First-principles data

Cs₄HCl₂F [P2/m, No. 10]; r2SCAN+rVV10; electrons per atom (filled shells, Cs 5p): 6.0; band centre from the valence band top (filled shells, Cs 5p): -7.88 eV; electrons per atom (filled shells, H 1s): 1.6; band centre from the valence band top (filled shells, H 1s): -0.10 eV; electrons per atom (filled shells, Cl 3p): 5.8; band centre from the valence band top (filled shells, Cl 3p): -2.30 eV
Pt5Cu6 [P1]; r2SCAN; electrons per atom (filled shells, Pt 5d): 9.1; band centre from the Fermi level (filled shells, Pt 5d): -3.22 eV; electrons per atom (filled shells, Cu 3d): 9.7; band centre from the Fermi level (filled shells, Cu 3d): -2.47 eV